Simulation summary

Task: estimate the r²SCAN result for SrMnZrN3 [P21/m].
Answer: n-type DOS effective mass 1.6 m_e, effective conduction band density of states (300 K) 5.3e+19 cm⁻³, CB1–CB2 separation within the CBM spin channel 0.48 eV, valence-band hole effective mass 0.91 m_e, valence-band density-of-states effective mass 1.8 m_e and effective density of states in the valence band at 300 K 6.2e+19 cm⁻³

Task: estimate the r²SCAN+rVV10 result for La6PSe5 [C2/m].
Answer: electronic density of states at the Fermi level N(E_F) 0.51 per eV per atom

Q: What does r²SCAN give for PdRhTe [P21/m]?
A: The absorption cross section per unit volume of a small sphere in water from 400 to 700 nm is 17 μm²/μm³ and the absorption cross section per unit volume of a small sphere in water from 700 to 1350 nm is 5.2 μm²/μm³.

Q: What does r²SCAN give for Hf2RuGa3 [P63/mmc]?
A: The mean atoms-in-molecules (AIM) charge on Hf is 1.27 e, the mean atoms-in-molecules (AIM) charge on Ru is -1.41 e and the mean atoms-in-molecules (AIM) charge on Ga is -0.38 e.

Q: What does r²SCAN give for ScTi3Ni4 [R-3m]?
A: The real dielectric function ε_1(633 nm) is 2.2 and the Im(ε) at 633 nm is 13.

Task: estimate the r²SCAN+rVV10 result for Rb2NaScBr6 [Fm-3m].
Answer: hull distance 11 meV atom⁻¹, cohesive energy of the solid 3.56 eV atom⁻¹ and density ρ 3.71 g/cc

Task: estimate the r²SCAN result for Ag2Cr3TaS8 [P2221].
Answer: magnitude of the spin contribution to the chromium magnetic moment in the presence of SOC 2.78 μ_B and spin contribution to the total magnetic moment with SOC 8.95 μB per formula unit

Task: estimate the r²SCAN+rVV10 result for Ge2O3 [R-3].
Answer: modulus of elasticity in shear 32.3 GPa, Young's modulus of elasticity 80.6 GPa, negative ratio of transverse to axial strain 0.25, density ρ 4.86 g/cc, inverse volume compressibility 28.6 GPa and universal elastic anisotropy index 11

Task: estimate the r²SCAN result for Nb6CrGa2 [P-62m].
Answer: average imaginary part of the interband relative permittivity (800–2500 nm) 53

Q: What does r²SCAN give for Y2MgZn2 [P4/mbm]?
A: The reflectivity for light of wavelength 450 nm is 61 %, the reflectivity for light of wavelength 550 nm is 54 %, the reflectivity for light of wavelength 633 nm is 53 % and the reflectivity for light of wavelength 650 nm is 53 %.

Task: estimate the r²SCAN result for Ti6CrRu5 [Immm].
Answer: average chromium spin moment with its induced spin polarisation included 1.27 μ_B

Q: What does r²SCAN give for the 119Sn Mössbauer spectrum of Au5Sn [P-1]?
A: The δ_IS (Sn, rel. to CaSnO3 or SnO2) is 2.23 mm/s, the Sn quadrupole splitting is -0.29 mm/s, the Sn-site V_zz is 3.10 ×10²¹ V/m² and the EFG asymmetry parameter η at the Sn site is 0.91.

Task: estimate the r²SCAN result for Sc11Ag4Al9 [Cmmm].
Answer: reflectivity for light of wavelength 450 nm 55 %, reflectivity for light of wavelength 550 nm 59 %, reflectivity for light of wavelength 633 nm 58 % and reflectivity for light of wavelength 650 nm 57 %

Task: estimate the r²SCAN result for Zr7Ir3 [P63mc].
Answer: ħω_p 1.73 eV, rms band velocity at the Fermi level 1.70 ×10⁵ m/s, ρ_0λ product 29.4 ×10⁻¹⁶ Ω m², smallest intraband plasma frequency 1.67 eV, Drude plasma energy (maximum over directions) 1.76 eV and ρλ product along the best axis 29.3 ×10⁻¹⁶ Ω m²

Task: estimate the r²SCAN+rVV10 result for Cs2AgSb [Cmcm].
Answer: n-type DOS effective mass 0.77 m_e, effective conduction band density of states (300 K) 1.7e+19 cm⁻³, CB1–CB2 separation 0.26 eV, valence-band hole effective mass 2.4 m_e, valence-band density-of-states effective mass 2.6 m_e and effective density of states in the valence band at 300 K 1.1e+20 cm⁻³

Task: estimate the r²SCAN result for MgRuCuZn [Pmmm].
Answer: average imaginary part of the interband relative permittivity (800–2500 nm) 16